We ran DFT (PBEsol) on ZnS [P3m1, #156] (-1% (10-10) biaxial strain) and found that its min. optical phonon freq. at Γ (imag. as negative) is 32.42 cm-1.
We ran SevenNet-l3i5+D3(BJ) (machine-learned potential) on Zn₂GeO₄ [Imma, #74] (fixed Zn₂ZrO₄ cell) and found that its min. optical phonon freq. at Γ (imag. as negative) is 35.26 cm-1.